r²SCAN gives Ag3InGa2S6 (C2/m) an ω$_{max}$(Γ) of the simulation cell of 393.0 cm^-1 and a mixing energy relative to AgGaS$_{2}$ and AgInS$_{2}$ in the R$\bar{3}$m structure of 7.751 meV atom⁻¹. r²SCAN gives BeCdGeS4 (I-4, #82) a crystal density of 3.647 g/cm3, an average nearest-neighbor distance ⟨d$_{NN}$⟩ of 2.194 Å, a lattice parameter along the a axis of 5.515 Å, a unit-cell parameter c of 9.651 Å and an average distance d$_{avg}$ from S to the 2 nearest atoms of 2.173 Å.